{"formula": "MnCuCoNi5", "sg": "Pmmm", "xc": "SevenNet-0 (machine-learned potential)", "bulk modulus [GPa]": 148}
{"formula": "2H-WSe2", "sg": "P63/mmc", "case": "+2.4% biaxial strain in the (0001) plane", "xc": "PBE+D3(BJ)", "energy relative to the unstrained cell [meV/atom]": 15.61, "mean in-plane stress, positive in tension [GPa]": 5.113}
{"formula": "AgCrTe2", "sg": "R3m", "case": "+1% biaxial strain in the (0001) plane", "xc": "LDA (VWN)", "magnetic moment [μB per atom]": 0.75}
{"formula": "Al6P2As3Sb", "sg": "Cm", "xc": "PET-MAD-S 1.6 (machine-learned potential)", "lowest optical phonon at the zone centre (negative if imaginary) [cm⁻¹]": 78.22}